First-principles data

α-quartz SiO<sub>2</sub>, (Ge<sub>Si</sub>–Ge<sub>Si</sub>) defect complex, -1 charge state, S = 1/2, symmetry close to C1 | hybrid DFT (HSE06) (remark: this charge is never the stable one) | total spin-up minus spin-down population of the Ge atoms 0.43 electrons | total spin-up minus spin-down population of the O atoms 0.55 electrons | total spin-up minus spin-down population of the Si atoms 0.01 electrons
extra S atom at an in-layer interstitial site of free-standing ML 2H-WS<sub>2</sub> at 4% tensile biaxial strain | hybrid DFT (HSE06) (remark: the carrier is lower when delocalised; the same atoms are lower as another defect; one charge is never the lowest in HSE06 (negative U); such values missed their lab check) | acceptor ionization energy (-/0) 1.87 eV | (-/0) defect level below the bottom of the conduction band -0.49 eV | defect level ε(0/-1) with respect to the vacuum level -4.02 eV
gas-phase dissociative electron attachment e⁻ + MoCpMe → MoMe⁻ + Cp | B2GP-PLYP-D3(BJ)//ωB97X-D3(BJ) (remark: not checked against measurements; spin-contaminated) | thermochemical reaction threshold ΔE(0 K) 3.09 eV
cubic diamond (C), (H<sub>i</sub>–B<sub>C</sub>) defect complex, energetically preferred configuration in each charge state | hybrid DFT (HSE06) (remark: the pair may not be bound) | ΔE^f (q = -2, E<sub>F</sub> = E<sub>v</sub>, hydrostatic, ΔV/V<sub>0</sub> = -1.5%) 325 meV | ΔE^f (q = -2, E<sub>F</sub> = E<sub>v</sub>, hydrostatic, ΔV/V<sub>0</sub> = +1.5%) -321 meV | formation energy relative to the unstrained crystal at -2% biaxial strain in the (001) plane, most stable orientation, defect charge -2, Fermi energy at the valence band edge 393 meV | strain-induced shift in formation energy for the lowest-energy defect orientation, uniaxial stress along [110], -1% strain, q = -2, E<sub>F</sub> = E<sub>VBM</sub> -49 meV | strain-induced shift in formation energy for the lowest-energy defect orientation, uniaxial stress along [110], +1% strain, q = -2, E<sub>F</sub> = E<sub>VBM</sub> -462 meV
the aqueous cleavage of the Si-O bond of Si(CH(CH3)2)(OH)2-OSiH3 (a cluster model of a low-k film or a silane's monolayer) by OH⁻, 3 further explicit waters, etchant at 1 mol/L, associative path | ωB97M-V/SMD//B3LYP-D4 (remark: this method missed its lab check) | effective activation Gibbs energy at 25 °C (maximum rise above the lowest preceding minimum, reactants included) 57.0 kJ mol⁻¹ | base-10 logarithm of the per-bond Eyring rate in s⁻¹ at 25 °C and an etchant concentration of 1 mol L⁻¹ 2.8 | base-10 logarithm of the second-order rate constant per bond in L/(mol·s) from the Eyring equation at 25 °C and infinite dilution 4.8
gas-phase reaction AlH2(OiPr) → AlH2(OH) + propene | PBE0-D3(BJ) (remark: not checked against measurements) | enthalpy change of the reaction at 298 K 65.8 kJ mol⁻¹ | reaction entropy at a temperature of 298 K and a pressure of 1 bar 167 J/(mol K)
orthorhombic YRuSi (space group Pnma), relaxed using the r2SCAN functional, b the shortest axis and c the longest | LAK + Boltzmann transport with a constant mean free path (remark: the same calculation in r2SCAN missed its lab check; so anisotropic that a polycrystal's value can lie far from the mean) | weak-field ordinary Hall coefficient at 295 K with the magnetic field along the a axis 3.98 ×10⁻¹⁰ m³/C | ordinary Hall coefficient R<sub>0</sub> at 295 K in a weak field parallel to b (negative for electron-like carriers) 9.80 ×10⁻¹⁰ m³/C | low-field ordinary Hall coefficient R<sub>H</sub> at 295 K for B ∥ c 6.16 ×10⁻¹⁰ m³/C | direction-averaged ordinary low-field Hall coefficient R<sub>H</sub> at 295 K (negative for electrons) 6.65 ×10⁻¹⁰ m³/C
bare (0001)-oriented cobalt surface, adsorbed product of the step Ru(dmbd)(CO)3 → Ru(dmbd)(CO)2* + CO* (dmbd = 2,3-dimethylbutadiene), adsorbate coverage of 1.19 per nm² | r2SCAN on r2SCAN+rVV10 geometries (remark: the product may have lower forms) | work function (WF) of the surface with the adsorbed species 4.30 eV
gaseous Se(OMe), name: methoxoselenium | binary-encounter-Bethe (BEB) theory on Hartree-Fock orbitals with an ωB97M-V threshold (remark: not checked against measurements) | peak value of the total electron ionisation cross-section Q<sub>ion</sub> 8.08 Å² | electron energy at the ionization cross section maximum 73 eV
two-atom system of uncharged Mg and Ru in free space, lowest state found, referenced to the free atoms | scalar-relativistic r2SCAN (remark: not checked against measurements) | E<sub>int</sub> at R = 1.1 Å 57.98 eV | E<sub>int</sub> at R = 1.2 Å 37.12 eV | E<sub>int</sub> at R = 1.3 Å 24.20 eV | E<sub>int</sub> at R = 1.4 Å 15.59 eV | E<sub>int</sub> at R = 1.5 Å 9.923 eV | E<sub>int</sub> at R = 1.6 Å 6.219 eV
(112)[1-10] symmetric tilt grain boundary in θ-CuAl2 | DFT (r2SCAN) (remark: not checked against measurements; a lower structure may exist) | work of separation (W<sub>sep</sub>) 2.27 J m-2
rutile TiO<sub>2</sub> (space group P4<sub>2</sub>/mnm), Fe<sub>Ti</sub>, charge +1, spin 3/2, about C2v symmetry, nucleus: Fe with 6 O at 1.77 to 2.04 Å, part of the defect and with the most spin | hybrid DFT (HSE06) (remark: this charge is never the stable one; the ground state is unsure) | local spin population from Voronoi analysis 2.840 electrons | s-orbital spin population in the atom's PAW sphere 0.015 electrons | local p-channel spin population (PAW-sphere projection) 0.023 electrons | d-projected spin magnetization within the atom's PAW sphere 2.781 electrons
alpha-Al<sub>2</sub>O<sub>3</sub> (space group R-3c), C<sub>O</sub>, charge +3, spin 1/2, about C1 symmetry, nucleus: C with 2 O at 1.41 to 1.43 Å and 2 Al at 2.16 to 2.18 Å, part of the defect and with the most spin | DD-PBE0 on HSE06 geometries | A<sub>iso</sub>(¹³C) 125 MHz | dipolar ¹³C hyperfine coupling constant T (A∥ = a<sub>iso</sub> + 2T) 73.1 MHz | local spin population from Voronoi analysis 0.627 electrons
an isolated pair of neutral Mg and Sr atoms, lowest electronic state found | scalar-relativistic r2SCAN | E(HOMO) at a distance of 0.5 Å -2.80 eV | E(HOMO) at a distance of 0.6 Å -2.95 eV | E(HOMO) at a distance of 0.7 Å -3.86 eV | E(HOMO) at a distance of 0.8 Å -3.96 eV | E(HOMO) at a distance of 0.9 Å -3.31 eV | E(HOMO) at a distance of 1 Å -2.72 eV
unimolecular decomposition of the free AlFBr<sub>2</sub> cation to F + AlBr<sub>2</sub>⁺ | ωB97M-V//ωB97X-D3(BJ) (remark: not checked against measurements) | dissociation energy at 0 K 3.27 eV
OH⁻-induced Si–C bond scission in Si(OSiH<sub>3</sub>)<sub>3</sub>–CH<sub>3</sub> (low-k OSG cluster model) in aqueous solution, plus 3 explicit H2O, etchant conc. 1 M, proceeding associatively | r2SCAN-D4/SMD//B3LYP-D4 (remark: this method missed its lab check) | ΔG of the reactant complex vs. separated reactants (25 °C) 36.6 kJ mol⁻¹ | Gibbs free energy of the first transition state (Si-O bond formation) relative to the separated reactants at 25 °C 57.8 kJ mol⁻¹ | ΔG(separated reactants → intermediate adduct) at 25 °C 23.6 kJ mol⁻¹ | relative free energy of TS2 at 25 °C (Si-C cleavage and H transfer, separated reactants taken as zero) 130.5 kJ mol⁻¹ | ΔG of the product complex vs. separated reactants (25 °C) -107.0 kJ mol⁻¹
gas-phase reaction Rh(iPr-amd)(cod) + H2 → RhH(cod) + HiPr-amd, cod: 1,5-cyclooctadiene, iPr-amd: N,N'-diisopropylacetamidinato | transition-state theory on r2SCAN-D4//PBE0-D3(BJ) (remark: not checked against measurements; the saddle lies below the separated products; oxidative addition wasn't searched) | log10 of the reaction frequency per molecule (s⁻¹) in 100 Pa of co-reactant at 200 °C -3.8 | log10 of the reaction frequency per molecule (s⁻¹) in 100 Pa of co-reactant at 300 °C -2.4 | log10 of the reaction frequency per molecule (s⁻¹) in 100 Pa of co-reactant at 400 °C -1.5
NO adsorbed on Ru(0001), with a quarter layer of O in hcp hollows (2×2), coverage 0.99 per nm², intact | rev-vdW-DF2 | shortest N-Ru bond length between adsorbate and surface 1.76 Å
Al(CH<sub>2</sub>CHCH<sub>2</sub>)(CH<sub>3</sub>)<sub>2</sub>* → Al(CH<sub>3</sub>)<sub>2</sub>* + CH<sub>2</sub>CHCH<sub>2</sub>* on Al/Co-terminated CoAl(110) | optB88-vdW//rev-vdW-DF2 (remark: the same calculation in rev-vdW-DF2 missed its lab check; a bond is so stretched that an adsorbate may be little more than its pieces; only an estimate, as no saddle converged) | activation energy (E<sub>a</sub>) relative to the adsorbed reactant state 0.05 eV
gas-phase electron-impact dissociative ionization V(NH<sub>2</sub>)<sub>2</sub> + e⁻ → NH<sub>2</sub>⁺ + V(NH<sub>2</sub>) + 2e⁻ | PBE0-D3(BJ)//ωB97X-D3(BJ) (remark: not checked against measurements) | thermochemical reaction threshold ΔE(0 K) 14.68 eV
orthorhombic Pd<sub>3</sub>S (space group Cmcm), r2SCAN-optimized geometry with lattice parameters b < c < a | DFT (r2SCAN) | ρ₀λ product along a (constant mean free path approximation) 19.2 ×10⁻¹⁶ Ω m² | product of bulk resistivity and electron mean free path for current along b, with constant mean free path 42.9 ×10⁻¹⁶ Ω m² | resistivity–mean free path product for transport along c, constant-λ approximation 37.4 ×10⁻¹⁶ Ω m² | ρ×λ figure of merit (constant mean free path, from the isotropic average of the conductivity tensor) 29.4 ×10⁻¹⁶ Ω m²
SiH<sub>3</sub> on Si-terminated tetragonal WSi<sub>2</sub>(112) | rev-vdW-DF2 (remark: some starts fell apart, so it may be short-lived) | net adsorbate charge (Bader partitioning of the electron density) 0.06 e | work-function difference between the surface with and without the adsorbate, one adsorbate per 1.24 nm² 0.01 eV | ω<sub>max</sub> of the adsorbate (harmonic) 2144 cm^-1
amorphous phase of In-Ga-Zn-O with 5:1:3 cation stoichiometry, O atom (bonded to 1 In and 2 Ga; 2.58 Å from the defect) at interstitial H (charge +1; as a hydroxyl; nearest metals Zn at 2.3 Å, In at 2.6 Å, In at 2.7 Å, In at 2.7 Å and Zn at 3.0 Å) | DFT (r2SCAN) (remark: such values missed their lab check; a learned potential made the glass) | C_Q (e²qQ/h) of ¹⁷O 5.38 MHz | asymmetry η<sub>Q</sub> of the quadrupole coupling tensor 0.54
Ge–Si bond oxidation by peracetic acid in water (GeH(SiH<sub>3</sub>)<sub>2</sub>–SiH<sub>3</sub> cluster model of SiGe), 3 additional explicit water molecules, 1 M etchant, single-step oxidation | r2SCAN-D4/SMD//B3LYP-D4 (remark: this method missed its lab check) | ΔG of the reactant complex vs. separated reactants (25 °C) 24.8 kJ mol⁻¹ | Gibbs energy of the transition state relative to the separated reactants (Ge-O forms, Si-O forms, Ge-Si breaks, O-O breaks and H transfer, 25 °C) 72.5 kJ/mol | ΔG of the product complex vs. separated reactants (25 °C) -376.5 kJ mol⁻¹